Simulation summary

r2SCAN with HSE06 band edges predicts that Er on the Ga site (ErGa) in luzonite Ga0.75Al0.25As (an ordered alloy, in the growth that favours it most, with chemical potentials relative to the elements of -2.62 eV for Er and 0 eV for Ga) (remark: the defect may not keep this charge in a larger cell; the guest's 4f shell is frozen; not checked against measurements) has a formation energy with Fermi level at valence band top (charge +1) of 2.69 eV and a formation energy with Fermi level at valence band top (charge -1) of 4.45 eV.

r2SCAN with HSE06 band edges gives interstitial Pt in ferroelectric LiTaO3 (R3c) (in the growth that favours it most, with chemical potentials relative to the elements of 0 eV for Pt) (remark: a lower state may be missing; not checked against measurements) a formation energy with Fermi level at valence band top (charge +3) of -4.91 eV, a formation energy with Fermi level at valence band top (charge +1) of 1.82 eV, a formation energy with Fermi level at valence band top (charge 0) of 4.93 eV, a formation energy with Fermi level at valence band top (charge -1) of 9.71 eV and a formation energy with Fermi level at valence band top (charge -2) of 14.42 eV.